First-principles data

Task: estimate the PBEsol result for intermetallic LaPtAu2 (I4/mmm).
Answer: computed band gap 0.00 eV

Q: What does LDA give for rubidium sodium selenide (RbNaSe) (P4/nmm)?
A: The computed band gap is 1.70 eV.